Simulation summary

We ran DFT (r2SCAN) on Fe3Al [Fm-3m] and found that its magnetic moment is 1.9 μB/atom. Experimentally, Fe3Al (Fm-3m) has a saturation moment per atom of 1.3 μB. We ran DFT (r2SCAN) on Cs₁₂LiAg₅BiTa₅Te₂₄ [No. 22] and found that its magnetic moment is 0.0 μB/atom. When Zr₂Fe₃Ni [No. 194] is calculated with DFT (r2SCAN) (remark: the magnetic order is undecided), the magnetic moment is 0.0 μB/atom. When HfP₂S₆ [No. 146] is calculated with HSE06+D3, the magnetic moment is 0.0 μB/atom. We ran r2SCAN+rVV10 on MgGe₃Se₆ [No. 146] and found that its magnetic moment is 0.0 μB/atom. We ran r2SCAN+rVV10 on KCu₂AsSe₄ [No. 121] and found that its magnetic moment is 0.0 μB/atom. When LiAg₂Mg₄In₂AlS₁₀ [No. 5] is calculated with DFT (r2SCAN), the magnetic moment is 0.0 μB/atom. We ran r2SCAN+rVV10 on ZnBeSe2 [I-42d] and found that its magnetic moment is 0.0 μB/atom. We ran DFT (r2SCAN) on Ru₂GaAs [No. 4] and found that its magnetic moment is 0.0 μB/atom. We ran r2SCAN+D4 on Ta3Nb2O11ClF [Cmcm] (remark: the magnetic order is undecided) and found that its magnetic moment is 0.0 μB/atom. When Nb2Se3S3 [P-1] is calculated with DFT (r2SCAN), the magnetic moment is 0.0 μB/atom. We ran DFT (r2SCAN) on Rb₃LiO₂ [No. 12] and found that its magnetic moment is 0.0 μB/atom.